Calculated properties

We ran LDA on rhombohedral MgLaCu₂ [R3̄m, No. 166] and found that its volume per atom is 19.3 A^3/atom. We ran r2SCAN on LiPtH [P4/mmm] and found that its volume per atom is 10.2 A^3/atom. We ran r2SCAN on rhombohedral TaNbMo₃ [R3m, No. 160] and found that its volume per atom is 16.5 A^3/atom. We ran vdW-DF3-opt1 on cubic Ti₃In [Pm3̄m, No. 221] and found that its volume per atom is 17.4 A^3/atom.